Task: estimate the RPBE result for Ta segregated to the Σ11 (113)[1-10] symmetric tilt GB in face-centred cubic Rh (1.19 solute atoms per nm²) (remark: the same calculation in r2SCAN missed its lab check; the solute's site lies off the boundary plane).
Answer: impurity segregation energy at its preferred segregation site, relative to its preferred site in bulk rhodium (negative if bound) -0.02 eV